Be/O co-doped GaN (8.33% Be on metal sites, 8.33% O on anion sites) constrained to the flat-layered hexagonal geometry, 0 GPa, Ga44Be4N44O4 quasirandom supercell, single configuration / r2SCAN+rVV10 (remark: not checked against measurements) / energy relative to the wurtzite phase 436.9 meV per formula unit
planar-constrained hexagonal h-AlN with 8.33% of the cations replaced by Mg and 8.33% by Ti, 0 GPa, Al40Mg4Ti4N48 quasirandom supercell, single configuration / HSE06 on r2SCAN+rVV10 geometries (remark: not checked against measurements) / energy relative to the wurtzite phase 132.1 meV per formula unit
layered hexagonal (held flat) Al0.67Sc0.33N with B on 8.33% of the cation sites, stress-free, one quasi-random Al28Sc16B4N48 cell / HSE06 on r2SCAN+rVV10 geometries (remark: not checked against measurements) / energy relative to the wurtzite phase 139.1 meV per formula unit
zinc blende Ga0.75Sc0.25N with Y on 8.33% of the cation sites, stress-free, one quasi-random Ga32Sc12Y4N48 cell / PBEsol (remark: not checked against measurements) / energy relative to the wurtzite phase 64.4 meV per formula unit
rs-GaN with 25 cation% Ca and 25 cation% Ti, 0 GPa, Ga24Ca12Ti12N48 quasirandom supercell, single configuration / r2SCAN (remark: the same calculation in r2SCAN+rVV10 missed its lab check) / energy relative to the wurtzite phase 283.4 meV per formula unit
oxygen-substituted layered hexagonal Al0.67Sc0.33N, held flat, with O on 12.5% of anion sites and charge-compensating vacancies on 4.17% of cation sites, 0 GPa, Al30Sc16N42O6 quasirandom supercell, single configuration / LDA (remark: not checked against measurements) / energy relative to the wurtzite phase 40.3 meV per formula unit
rock salt Al0.67Sc0.33N with Ge on 6.25% of the cation sites and compensating vacancies on 2.08% of the cation sites, stress-free, one quasi-random Al28Sc16Ge3N48 cell / LDA (remark: the same calculation in r2SCAN+rVV10 missed its lab check) / energy relative to the wurtzite phase 24.6 meV per formula unit
rock salt Al0.67Sc0.33N with Ca on 6.25% of the cation sites and compensating vacancies on 2.08% of the N sites, stress-free, one quasi-random Al29Sc16Ca3N47 cell / LDA (remark: the same calculation in r2SCAN+rVV10 missed its lab check) / energy relative to the wurtzite phase 7.1 meV per formula unit